First-principles data

HSE06 on r2SCAN geometries gives a Ga atom (bonded to 4 O; 3.44 Å from the defect) at an O vacancy holding one H (charge -1; as H on metal; the missing O was bonded to 2 In and 2 Ga; nearest metals In at 1.6 Å, In at 2.1 Å, Ga at 2.2 Å, Ga at 2.3 Å and Zn at 3.4 Å) in a-InGaZnO (In:Ga:Zn = 2:3:1) (remark: such values missed their lab check; a learned potential made the glass; metals trap two of the electrons, and in HSE06 such forms are almost never as stable as charge +1) a quadrupole coupling C_Q of ⁷¹Ga of -20.6 MHz.
LAK on r2SCAN geometries predicts that a Ga atom (bonded to 4 O; 3.87 Å from the defect) at interstitial H (charge -1; as H on metal; nearest metals Ga at 1.7 Å, Ga at 1.8 Å, Ga at 2.7 Å, Ga at 2.9 Å and Zn at 3.2 Å) in a-InGaZnO (In:Ga:Zn = 1:4:1) (remark: such values missed their lab check; a learned potential made the glass; usually not the lowest form at this charge) has a quadrupole coupling C_Q of ⁷¹Ga of -8.8 MHz.
HSE06 on r2SCAN geometries predicts that a Ga atom (bonded to 5 O; 3.54 Å from the defect) at an O vacancy holding one H (charge +1; as H on metal; the missing O was bonded to 3 Ga; nearest metals Ga at 1.6 Å, Ga at 2.0 Å, Ga at 3.0 Å, Ga at 3.1 Å and Zn at 3.3 Å) in amorphous Ga-Zn oxide (Ga:Zn = 5:1) (remark: such values missed their lab check; a learned potential made the glass; includes a lasting rearrangement of the glass) has a quadrupole coupling C_Q of ⁷¹Ga of 26.6 MHz.
r2SCAN predicts that a Ga atom (bonded to 4 O; 2.94 Å from the defect) at interstitial H (charge -1; as H on metal; nearest metals Ga at 1.6 Å, Ga at 2.5 Å, Zn at 2.6 Å, Ga at 2.9 Å and Ga at 3.1 Å) in a-GaZnO (Ga:Zn = 2:1) (remark: such values missed their lab check; a learned potential made the glass; usually not the lowest form at this charge; the sign means little, as η is near 1) has a quadrupole coupling C_Q of ⁷¹Ga of 13.3 MHz and a field-gradient asymmetry η of 0.96.
LAK on r2SCAN geometries gives a Ga atom (bonded to 5 O; 3.15 Å from the defect) at interstitial H (charge -1; as H on metal; nearest metals Ga at 1.7 Å, In at 1.9 Å, Ga at 3.1 Å, Ga at 3.2 Å and In at 3.2 Å) in a-InGaO (In:Ga = 1:2) (remark: such values missed their lab check; a learned potential made the glass; usually not the lowest form at this charge; includes a lasting rearrangement of the glass; the sign means little, as η is near 1) a quadrupole coupling C_Q of ⁷¹Ga of 8.0 MHz.
HSE06 on r2SCAN geometries predicts that a Ga atom (bonded to 4 O at 1.80 to 1.88 Å) (the lower in coupling of 2 such) in amorphous In-Ga oxide (In:Ga = 1:5) (defect-free, quenched sample 7) (remark: such values missed their lab check; a learned potential made the glass) has a quadrupole coupling C_Q of ⁷¹Ga of -21.0 MHz.
r2SCAN predicts that a Ga atom (bonded to 5 O; 2.44 Å from the defect) at an O vacancy holding two H (charge +2; as one H on metal and a hydroxyl; the missing O was bonded to 3 Ga; nearest metals Ga at 1.9 Å, Ga at 2.3 Å, Ga at 2.5 Å, Ga at 2.7 Å and Ga at 2.9 Å) in glassy Ga₂O₃ (remark: such values missed their lab check; a learned potential made the glass) has a quadrupole coupling C_Q of ⁷¹Ga of -5.6 MHz and a field-gradient asymmetry η of 0.82.